First-principles data

LiSr$_3$IrO$_6$ [R$\bar{3}$c], La on the Sr site (La$_{\mathrm{Sr}}$), 1 in 12 by GGA-PBEsol => substitution energy -2.03 eV
Co2HfSi2 [I4/mmm], Al substituting for Si, 1 in 10 by r²SCAN => substitution energy 1.10 eV